HSE06 predicts that Ge on In's site next to Mg on In's site in bixbyite In2O3 [Ia-3] (charge +1, spin 1/2, on the In site with 6 O at a mean 2.18 Å and the In site with 6 O at a mean 2.19 Å, about C1 symmetry, nucleus: In with 6 O at 2.16 to 2.32 Å, 2.32 Å from the atom with the most spin) (remark: a lower, rearranged state exists; the isotropic part lacks core polarization) has an indium-115 isotropic HFC constant of -55.5 MHz and a ¹¹⁵In dipolar hyperfine coupling T (A∥ = A_iso + 2T) of -2.10 MHz.